Simulation summary

| compound | space group | system | theory | result |
|---|---|---|---|---|
| CaSn$_4$Te$_5$ | C2/m | neutral missing Ca atom, Ca-rich | r2SCAN meta-GGA | E$_f$ 3.2 eV |
| YTcN$_2$ | Pnma | - | r2SCAN meta-GGA | elastic shear modulus 145 GPa; modulus of elasticity in tension 358 GPa |
| InW$_3$Te$_3$ | P6$_3$/m | - | r2SCAN meta-GGA | bulk modulus K 38 GPa |
| GeAs2O7 | P21 | - | r2SCAN+rVV10 | electron effective mass m* 0.43 mₑ |